Calculated properties

| crystal | space group | case | method | EA [eV] |
|---|---|---|---|---|
| hexagonal lithium phosphide | P6_3/mmc, no. 194 | (10-10) face, d_slab = 3.6 Å | DFT (PBEsol) | 2.20 |